First-principles data

Zr4BN3 (Pm-3m), dilute-limit La incorporation by r2SCAN → ΔH_sol(La) 0.99 eV, heat of solution of lanthanum at its solubility limit 0.99 eV, lattice volume change per dissolved lanthanum atom 11.9 Å3
ScZr3N (scandium zirconium nitride) (Pm-3m), dilute-limit La incorporation by r2SCAN → ΔH_sol(La) 0.87 eV, heat of solution of lanthanum at its solubility limit 0.87 eV, lattice volume change per dissolved lanthanum atom 10.3 Å3
TaVB3 (tantalum vanadium boride) (Cmcm), dilute-limit La incorporation by r2SCAN → ΔH_sol(La) 4.52 eV, heat of solution of lanthanum at its solubility limit 6.17 eV, lattice volume change per dissolved lanthanum atom 14.1 Å3
Hf6N5 (C2/m), dilute La solute by r2SCAN → ΔH_sol(La) 1.65 eV, heat of solution of lanthanum at its solubility limit 1.65 eV, lattice volume change per dissolved lanthanum atom 11.0 Å3
HfTa5C5 (hafnium tantalum carbide) (C2/m), dilute-limit La incorporation by r2SCAN → ΔH_sol(La) 2.67 eV, heat of solution of lanthanum at its solubility limit 2.67 eV, lattice volume change per dissolved lanthanum atom 14.0 Å3